| Compound | Case | Functional | Remark | Ru 3d5/2 core-level binding energy relative to E_F (calibrated against one experimental peak) [eV] | Ru 3d5/2 CLS relative to the substrate component [eV] |
|---|---|---|---|---|---|
| Ru(0001) fully covered with fcc-site H | surface Ru atom (bonded to 2 H and 9 Ru; level with the adsorbate-free surface's top heavy atom; one of 3 alike) beside reacted Ti(NMe2)4 (turned into C8H25N4Ti (with H from the slab, with no bond to the surface)), coverage 0.99 per nm² | PBEsol ΔSCF on r2SCAN+rVV10 geometries | its lab check passed, but had no case like this; other products may be lower | 279.72 | -0.27 |